Computed values

Task: estimate the transition-state theory on optB88-vdW//r2SCAN+rVV10 (no better than guessing on published processes) result for the initial uptake of tricarbonyl(cycloheptatriene)molybdenum after the inhibitor acetylacetone (enol) (100 Pa; a layer with a one-molecule gap in each cell wherever it stays) on bare Mo(110) versus amorphous Si3N4 with 4.3 NH2 and 4.3 NH per nm² (precursor at 10 Pa) (remark: r2SCAN+rVV10 missed its lab check on sticking probabilities; first steps on ideal surfaces, not a film's selectivity; one patch of a glass that a learned potential made; the limits are for a further step that takes 1 s or no time; the slab has a lower form; this approach missed its lab check on selectivity; uptake on Mo(110) is rough).
Answer: lower limit of log_10[R$_{uptake}$(Mo(110))/R$_{uptake}$(Si$_{3}$N$_{4}$)] at 150 °C 2.9, lower limit of log_10[R$_{uptake}$(Mo(110))/R$_{uptake}$(Si$_{3}$N$_{4}$)] at 250 °C -0.8, lower limit of log_10[R$_{uptake}$(Mo(110))/R$_{uptake}$(Si$_{3}$N$_{4}$)] at 350 °C -3.2, upper estimate of log10 of the uptake rate on Mo(110) relative to Si$_{3}$N$_{4}$ at 150 °C 12.0, upper estimate of log10 of the uptake rate on Mo(110) relative to Si$_{3}$N$_{4}$ at 250 °C 10.6 and upper estimate of log10 of the uptake rate on Mo(110) relative to Si$_{3}$N$_{4}$ at 350 °C 9.4